DFT results

Within optB86b-vdW, Nb2CSi (R-3m) is found to have a DOS within ~0.2 eV of EF of 0.674 states/eV per atom and an average band velocity magnitude at EF of 4.888 10⁵ m/s.
Within RPBE, ilmenite silver bismuthate (-0.8% equibiaxial strain in (0001)) (remark: doubtful) is found to have a DOS within ~0.2 eV of EF of 0.212 states/eV per atom.
Within PBEsol, FeRuBi2O6 (R3) (shear strain of +2.25% between the [1-100] and [0001] directions) is found to have a DOS within ~0.2 eV of EF of 0.693 states/eV per atom, a spin polarization ratio near the Fermi energy of 14.82 %, a maximum site-projected spin moment of 3.593 Bohr magnetons, an E(ε) − E(0) of 0.872 meV per atom and a shear stress component of 1.016 GPa.
Within PBE+D3(BJ), 1T-platinum diselenide (-4.5% equibiaxial strain in (0001)) is found to have a DOS within ~0.2 eV of EF of 0.229 states/eV per atom, an E(ε) − E(0) of 49.66 meV per atom and an average in-plane stress (tensile positive) of -8.721 GPa.